First-principles data

r2SCAN+rVV10 gives orthorhombic CrNiRb2Se4 (Fddd) a Ni quadrupolar coupling magnitude of 38.6 MHz, a Ni NQR frequency ν_NQR (highest line) of 19.3 MHz, a chromium electric field gradient (V_zz) of -4.49 ×10²¹ V/m², an EFG asymmetry parameter η at the Cr site of 0.42, a Cr quadrupolar coupling magnitude of 16.3 MHz and a Cr NQR frequency ν_NQR (highest line) of 8.38 MHz.

DFT (r2SCAN) predicts that tetragonal aluminum oxyfluoride (P41212) has an O quadrupolar coupling magnitude of 3.43 MHz, an O NQR frequency ν_NQR (highest line) of 1.02 MHz, a fluorine electric field gradient (V_zz) of -5.89 ×10²¹ V/m² and an EFG asymmetry parameter η at the F site of 0.80.

DFT (r2SCAN) predicts that monoclinic TiLiNaS3 (P21/m) has a Li quadrupolar coupling magnitude of 0.051 MHz, a Li NQR frequency ν_NQR (highest line) of 0.026 MHz, a titanium electric field gradient (V_zz) of -0.82 ×10²¹ V/m², an EFG asymmetry parameter η at the Ti site of 0.24, a Ti quadrupolar coupling magnitude of 4.90 MHz and a Ti NQR frequency ν_NQR (highest line) of 1.04 MHz.

DFT (r2SCAN) gives orthorhombic NpCuLiS3 (Cmcm) a Cu quadrupolar coupling magnitude of 3.61 MHz and a Cu NQR frequency ν_NQR (highest line) of 1.82 MHz.

r2SCAN+rVV10 gives Sr2Pt2Bi (C2/c) a Bi quadrupolar coupling magnitude of 343 MHz and a Bi NQR frequency ν_NQR (highest line) of 56.4 MHz.

DFT (r2SCAN) predicts that CsKPdH2 (I4mm) has a K quadrupolar coupling magnitude of 4.49 MHz and a K NQR frequency ν_NQR (highest line) of 2.24 MHz.

DFT (r2SCAN) gives tetragonal PdCa4 (I41/amd) a Pd quadrupolar coupling magnitude of 116 MHz and a Pd NQR frequency ν_NQR (highest line) of 34.9 MHz.

r2SCAN+rVV10 predicts that KBeGaCl4 (P21/m) has a Be quadrupolar coupling magnitude of 0.083 MHz, a Be NQR frequency ν_NQR (highest line) of 0.046 MHz, a gallium electric field gradient (V_zz) of -1.62 ×10²¹ V/m², an EFG asymmetry parameter η at the Ga site of 0.79, a Ga quadrupolar coupling magnitude of 6.70 MHz and a Ga NQR frequency ν_NQR (highest line) of 3.68 MHz.

r2SCAN+U gives CuMgO2 (I41/amd) a Mg quadrupolar coupling magnitude of 2.91 MHz, a Mg NQR frequency ν_NQR (highest line) of 0.842 MHz, an oxygen electric field gradient (V_zz) of -4.05 ×10²¹ V/m², an EFG asymmetry parameter η at the O site of 0.23, an O quadrupolar coupling magnitude of 2.51 MHz and an O NQR frequency ν_NQR (highest line) of 0.745 MHz.

DFT (r2SCAN) predicts that orthorhombic NiLaGeSi (Cmcm) has a Ni quadrupolar coupling magnitude of 4.53 MHz, a Ni NQR frequency ν_NQR (highest line) of 2.28 MHz, a germanium electric field gradient (V_zz) of 7.93 ×10²¹ V/m², an EFG asymmetry parameter η at the Ge site of 0.86, a Ge quadrupolar coupling magnitude of 37.6 MHz and a Ge NQR frequency ν_NQR (highest line) of 5.87 MHz.

DFT (r2SCAN) predicts that Y4MnZn (P-1) has a Zn quadrupolar coupling magnitude of 6.88 MHz and a Zn NQR frequency ν_NQR (highest line) of 2.05 MHz.

r2SCAN+rVV10 gives monoclinic Ga2TeSeS (Cc) a S quadrupolar coupling magnitude of 24.0 MHz and a S NQR frequency ν_NQR (highest line) of 12.7 MHz.

DFT (r2SCAN) gives tetragonal PdCoSc2 (P4/mmm) a Co quadrupolar coupling magnitude of 11.8 MHz, a Co NQR frequency ν_NQR (highest line) of 2.53 MHz, a palladium electric field gradient (V_zz) of -4.38 ×10²¹ V/m², an EFG asymmetry parameter η at the Pd site of 0.00, a Pd quadrupolar coupling magnitude of 69.8 MHz and a Pd NQR frequency ν_NQR (highest line) of 20.9 MHz.

DFT (r2SCAN) gives trigonal Zn2NaRb3H8 (P-3m1) a Zn quadrupolar coupling magnitude of 10.6 MHz and a Zn NQR frequency ν_NQR (highest line) of 3.17 MHz.

DFT (r2SCAN) predicts that Ca2Ni2Sn (Immm) has a Ni quadrupolar coupling magnitude of 6.48 MHz, a Ni NQR frequency ν_NQR (highest line) of 3.25 MHz, a tin electric field gradient (V_zz) of -5.70 ×10²¹ V/m² and an EFG asymmetry parameter η at the Sn site of 0.62.

DFT (r2SCAN) predicts that monoclinic HfMnNaS4 (Cm) has a Mn quadrupolar coupling magnitude of 16.9 MHz, a Mn NQR frequency ν_NQR (highest line) of 5.00 MHz, a hafnium electric field gradient (V_zz) of -13.3 ×10²¹ V/m², an EFG asymmetry parameter η at the Hf site of 0.12, a Hf quadrupolar coupling magnitude of 1081 MHz and a Hf NQR frequency ν_NQR (highest line) of 231 MHz.